| crystal | symmetry | theory | decomposition energy ΔEd (compound minus competing phases) [meV/atom] |
|---|---|---|---|
| Ca5MgP4 | P21/m | r2SCAN+rVV10 | 10 |
| TiGe2O6 | P-31m | r2SCAN+rVV10 | 65 |